Computed values

4H-SiC in No. 186, O–S complex (O_C–S_C), 4H polytype, charge +1, C1 symmetry, atom: the defect's O, with 3 Si as neighbours; r2SCAN meta-GGA (remark: a nearby empty level may soften the modes too much; may depend on the cell's size and k-points); on-site force constant (stiffest axis, with all other atoms held): 16.3 eV/Å²; on-site force constant (middle axis, with all other atoms held): 13.2 eV/Å²; on-site force constant (softest axis, with all other atoms held): 6.64 eV/Å²
low quartz (SiO2), B–C complex (B_Si–C_Si), charge 0, C1 symmetry, atom: the defect's C, with 3 O as neighbours; r2SCAN meta-GGA; on-site force constant (stiffest axis, with all other atoms held): 94.9 eV/Å²; on-site force constant (middle axis, with all other atoms held): 50.3 eV/Å²; on-site force constant (softest axis, with all other atoms held): 21.2 eV/Å²